When the reaction [C2H4S2]H* + Hf(NMe2)4 → [C2H4S2]Hf(NMe2)3* + HNMe2 (Hf(NMe2)4 = tetrakis(dimethylamido)hafnium) at a full inhibitor layer of 1,2-ethanedithiol (bound by ethanedithiol + NH2* → C2H5S2* + NH3; 3.4 per nm²), less one molecule per cell, on amorphous Si3N4 film surface with NH2 and NH site densities of 4.3 and 4.3 nm⁻², respectively (1.16 nm² supercell) is calculated with r2SCAN+rVV10 (remark: one patch of a glass that a learned potential made; the reference layer relaxed to a lower form; the slab has a lower form), the reacting H-N distance at the transition state is 1.55 Å, the reacting Hf-S distance at the transition state is 3.02 Å, the reacting S-H distance at the transition state is 1.49 Å and the reacting Hf-N distance at the transition state is 2.11 Å.